{"compound": "arsenopyrite-type rhodium diphosphide", "system": "(100)-oriented surface, film thickness 5.3 Å", "method": "rSCAN", "work function [eV]": 5.2}
{"compound": "Hf3Se2", "system": "neutral Hf vacancy (8-fold site) in a sheet, 20-atom cell", "method": "HSEsol", "remark": "doubtful: this k-mesh is coarse for a metal", "work function [eV]": 4.4}
{"compound": "TlCdCrCl6", "space_group": "P312", "system": "neutral Cd-on-Cl antisite, 27-atom cell", "method": "HSE", "calculated widest gap near the Fermi level [eV]": 2.117, "calculated gap between filled and empty levels [eV]": 2.117, "net spin moment of the cell [μB]": 10, "largest spin moment on one atom [μB]": 3.574}
{"compound": "Zn3HgSSeTe2", "space_group": "Fmm2, no. 42", "method": "PET-OMat-S (machine-learned potential)", "energy of formation [eV/atom]": -0.5}
{"compound": "Pt5AgZn6", "space_group": "Cmmm, no. 65", "system": "(010)-oriented surface, film thickness 18.0 Å", "method": "GGA-PBEsol", "surface energy [J/m2]": 1.8}
{"compound": "Li2BaMg2Si2", "space_group": "R-3m, no. 166", "system": "Ga atom occupying a Li lattice site (Ga_Li), site fraction 1/14", "method": "r2SCAN+SOC", "substitution energy [eV]": 0.2}
{"compound": "TaNbCN", "space_group": "P3m1", "method": "r²SCAN", "volume [Å³/atom]": 11}
{"compound": "HfTiN2", "space_group": "P63/mmc", "method": "PBEsol+DMFT", "largest lasting moment of a d shell in the paramagnet [μB]": 0.000, "largest instantaneous moment of a d shell [μB]": 1.457}